Q: What does DFT-r2SCAN give for trigonal YLa2O3 in No. 164?
A: The elongation of the equilibrium morphology is 1, the particle flatness (Wulff model) is 1.05, the area fraction of the dominant facet family in the Wulff shape is 57 %, the area-averaged γ of the equilibrium crystal shape (ECS) is 0.98 J m-2, the energy of formation of a 5 nm nanocrystal is -2.955 eV/atom and the sphericity of the Wulff shape is 0.92.

Q: What does r2SCAN+rVV10 give for orthorhombic Bi2Sr5Te2 in No. 64?
A: The magnetization M is 0.00 Bohr magnetons per atom.

Q: What does DFT-HSE06 give for Ag10Si4O13 in P-1?
A: The computed smallest direct gap is 1.69 eV.

Task: estimate the DFT-r2SCAN result for the (013) orthorhombic Co3FeMn4 surface in No. 71.
Answer: surface energy per unit area 2.25 J m-2

Q: What does DFT-r2SCAN give for the (30-1) monoclinic InSc2Au2AgO6 surface in No. 12?
A: The surface energy per unit area is 0.81 J m-2.

Task: estimate the DFT-r2SCAN result for hexagonal HfRb2Si3O9 in No. 176.
Answer: magnetization M 0.00 Bohr magnetons per atom

Task: estimate the the study of adsorption in HSE06 (starting from r2SCAN+rVV10's structures) result for the (001) surface of SrCa2GeI2 in C2 (slab: large).
Answer: adsorption energy E_ads of CO calculated with the HSE06 hybrid functional -0.60 eV

Task: estimate the r2SCAN+U result for rhombohedral CaFeGeSb2P6O24 in No. 146 (remark: the magnetic order is undecided).
Answer: magnetization M 0.11 Bohr magnetons per atom

Q: What does DFT-r2SCAN give for hexagonal CoSc6Sb2 in No. 189 (elements: metals)?
A: The minimum swap energy ΔE_swap over pairs of unlike atoms is 1.46 eV.

Q: What does r2SCAN+rVV10 give for monoclinic RbSiF5 in No. 5?
A: The G-modulus is 5 GPa and the Young's modulus is 14 GPa.

Q: What does DFT-r2SCAN give for an isolated Cu impurity in rhombohedral Ta2Zr2C3N in No. 166?
A: The copper heat of solution is 2.06 eV, the E_sol(Cu) at the solubility limit is 2.06 eV, the V(cell with one Cu solute) − V(pristine cell) is -1.2 Å^3 and the heat of solution at saturation minus that from the element is 0.00 eV.

Task: estimate the DD-RSH-CAM with spin-orbit coupling result for Mg3ZnTe4 in P-43m.
Answer: computed lowest direct band-to-band transition energy minus band gap in DD-RSH-CAM 0.00 eV